Calculated properties

## NiCo3S8 in No. 12
r2SCAN+rVV10 results
enthalpy of formation: -0.5 eV atom⁻¹

## Al5P2AsSb2 in No. 44, (100) surface plane, 8.2-Å-thick slab
DFT (PBEsol) results
theoretical E_g: 1.0 eV

## NiScMg, thin (001)-oriented layer, thickness t ≈ 8 Å (ordered-cell indices), Cd substitution at the outermost Mg sites
PBEsol+DMFT results
largest lasting magnetic moment of any d shell in the paramagnetic regime: 0.035 Bohr magnetons
max. instantaneous d moment: 0.996 Bohr magnetons
quasi-particle mass in units of the bare band mass: 1.054

## Ca3PdZn8 in C2/m, Cd substituting for Ca (16-fold site), 1 in 9
DFT (r2SCAN) results
D(E) averaged from about 0.4 eV below to about 0.4 eV above E_F: 0.365 states/eV per atom

## Sn2VO6 in No. 12
LDA+U results
remark: doubtful
electron effective mass: 3.01 m0

## Ge3Si5C6 in No. 1, N_C (site 6 of 6), 1 of 12 replaced
mBEEF results
remark: doubtful: it includes the strain energy of another functional's geometry
substitutional energy: 0.0 eV

## Hg2Au5Pd2 in No. 12
SOGGA results
theoretical E_g: 0.0 eV

## Sn2GeSi3N8 in No. 9
DFT (LDA) results
enthalpy of formation: -0.8 eV atom⁻¹

## Ag2Ca4Sr in No. 11
hybrid DFT (HSE06) results
D(E) averaged from about 0.4 eV below to about 0.4 eV above E_F: 0.677 states/eV per atom

## SnWV in No. 139, Ta_V, 1 of 10 replaced
r2SCAN+D3(BJ)-ATM results
substitutional energy: 0.3 eV

## Al3InO6 in No. 8
DFT (r2SCAN) results
enthalpy of formation: -2.8 eV atom⁻¹

## zinc germanium diarsenide in No. 115, Sn_Ge, 1 of 8 replaced
DFT (r2SCAN) results
substitutional energy: -0.2 eV

## In2AuPd8 in No. 71, (010) surface plane, 10.6-Å-thick slab
hybrid DFT (HSE06) results
remark: doubtful: it includes the strain energy of another functional's geometry
γ_surf: 1.3 J/m²

## GaYO3 in No. 15, S_O (site 1 of 3), 1 of 24 replaced
r2SCAN+rVV10 results
theoretical widest band gap in the vicinity of the Fermi level: 3.594 eV
theoretical HOMO-LUMO energy gap ΔE_HL: 3.594 eV

## Pt3Ni in P-6m2, neutral Pt vacancy (next to 3 Ni and 9 Pt), 36-atom cell
hybrid DFT (HSE06) results
D(E) averaged from about 0.4 eV below to about 0.4 eV above E_F: 0.519 states/eV per atom
spin polarization ratio near the Fermi energy: 0.12 %
maximum site-projected spin moment: 1.428 Bohr magnetons

## Al3Rh2Ru in No. 123, Zn_Al (8-fold site), 1 of 12 replaced
DFT (r2SCAN) results
cell parameter a: 2.976 Å
cell parameter along the c axis: 8.945 Å
average of the 8 shortest interatomic distances from the doping site: 2.589 Å
per-atom volume change ΔV/V_0: 0.005 %

## PtSn2Se6 in No. 162, isolated sheet, 4-layer stack
rVV10 results
cleavage energy E_cl: 0.4 J/m²

## CrCaO3, thin (001)-oriented layer, around 8 angstroms thick, outermost oxygen swapped out for selenium
hybrid DFT (HSE06) results
valence band maximum below the vacuum level: 6.2 eV

## barium zinc oxide in No. 33, (100) surface plane, 12.6-Å-thick slab
DFT (r2SCAN) results
valence band maximum below the vacuum level: 2.9 eV

## Bi2Sr2O2Te3 in No. 12
hybrid DFT (HSE06) results
cell volume per atom: 29 A^3/atom

## FeMnTi2 in No. 225, (110) surface plane, 8.3-Å-thick slab
DFT (PBEsol) results
D(E) averaged from about 0.2 eV below to about 0.2 eV above E_F: 1.024 states/eV per atom
spin polarization ratio near the Fermi energy: -32.34 %
maximum site-projected spin moment: 2.098 Bohr magnetons

## tellurium in No. 19, (010) surface plane, 12.7-Å-thick slab
DFT (r2SCAN) results
EA: 4.1 eV
measured: Te (P3121): electron affinity 4.6 eV

## ScLiK2Cl6 in No. 87, (100) surface plane, 13.8-Å-thick slab
HISS results
theoretical minimum direct energy gap: 5.694 eV

## corundum-type Ta2Mg4O9
DFT (PBEsol) results
electron effective mass: 1.11 m0

## AlCdSbS in No. 160, (11-20) surface plane, 8.5-Å-thick slab
HISS results
EA: 3.5 eV

## ZnMgO2 in No. 26, N_O (next to 3 Mg and 1 Zn), 1 of 16 replaced
DFT (r2SCAN) results
total magnetization of the cell: 1 Bohr magnetons
maximum site-projected spin moment: 0.616 Bohr magnetons

## AlIn6Sb7 in No. 1, neutral Vac_In (site 4 of 6), 28 atoms per supercell, pure elements as reference
DFT (r2SCAN) results
remark: doubtful
E_f: 2.8 eV

## Pt5S3Se6Te in No. 156, neutral Se_S (site 3 of 3), 45 atoms per supercell, pure elements as reference
PET-OMAD-S (machine-learned potential) results
remark: doubtful: it includes the strain energy of another functional's geometry
E_f: -0.1 eV

## Sn5Sr in No. 71, (010) surface plane, 6.9-Å-thick slab
DFT (LDA) results
remark: doubtful: the k-mesh, or the interpolation on it, may be too coarse
WF: 4.1 eV

## CuAg in No. 65, (001) surface plane, 9.6-Å-thick slab
DFT (LDA) results
WF: 4.3 eV

## chalcopyrite cadmium tin diphosphide, Bi_Cd, 1 of 8 replaced
DFT (PBEsol) results
substitutional energy: 2.0 eV

## Ti3C2N in No. 71
DFT (PBEsol) results
elastic Debye temperature θ_D: 987.6 K